* ordered Hf0.5Zr0.5Se2 (P-3m1, No. 164), V_{Zr}⁰, vs. pure elements, 36 atoms/cell: SevenNet-0+D3(BJ) (machine-learned potential) formation energy 6.5 eV
* ordered Hg0.5Zn0.5Se0.5Te0.5 (11-20) (P3m1, No. 156), film thickness 4.3 Å: rSCAN calculated E_gap 2.3 eV
* ordered Al0.125In0.125Ga0.75As (I-42m, No. 121): GGA-PBEsol electron effective mass 0.04 m_0
* TaMoSe2Te2 (P3m1), Bi substituting for Te (next to 3 Mo), under +1.2% of biaxial strain in the (0001) plane, 12.5% Bi: rev-vdW-DF2 (remark: doubtful) D(E) averaged from about 0.4 eV below to about 0.4 eV above EF 0.570 states/eV per atom
* MgTiO3, As substituting for O in a sheet, 1 in 18: r²SCAN total spin moment ms of the cell 1 Bohr magnetons, maximum spin magnetic moment on a single atom 0.382 Bohr magnetons
* WIrO4 (I41md), Sb substituting for Ir, 25% Sb: GGA-PBE D(E) averaged from about 0.4 eV below to about 0.4 eV above EF 0.481 states/eV per atom
* tantalum niobium oxide Ta5NbO15 (P1, No. 1): GGA-PBEsol (remark: doubtful) hole conductivity effective mass (directional harmonic mean) 2.305 m_0
* iron monoboride, (001) thin film, approximately 8 Å thick, with Ni on the outermost Fe sites: r²SCAN (remark: doubtful) WF 5.0 eV
* Bi3Sb (Fm-3m): PBE+D3 (remark: doubtful: it includes the strain energy of another functional's geometry) alloy formation energy referenced to the Im-3m phases of antimony and bismuth 3.171 meV atom⁻¹
* Ni3Ag3Al2 (Pmm2): GGA-PBE D(E) averaged from about 0.4 eV below to about 0.4 eV above EF 0.589 states/eV per atom, GH 37.26 GPa, Hill-averaged Young's modulus 102.0 GPa
* Al3As2P (Cc, No. 9): WC hole conductivity effective mass (directional harmonic mean) 0.267 m_0
* B2NP (11-20) (R3m, No. 160), film thickness 8.7 Å: optB88-vdW ionisation energy 5.1 eV